First-principles data

Formula	Space group	System	Functional	Remark	Result
C14 SrMg2	P6_3/mmc	(10-10) surface plane, 11.1-Å-thick slab	PBE	-	work function 2.77 eV
ordered Ge1.5Si1.5N4	P-6	C dopant on a N site (next to 3 Ge), site fraction 1/16	PBE	-	net spin moment of the cell 1 μB; largest spin moment on one atom 0.546 μB
Sc2CSe	P3m1	(11-20) surface plane, 7.6-Å-thick slab	PBE	-	ionization potential 3.84 eV
hcp La	-	(10-10) surface plane, 9.5-Å-thick slab	r2SCAN	doubtful: it includes the strain energy of another functional's geometry	surface energy 0.79 J/m2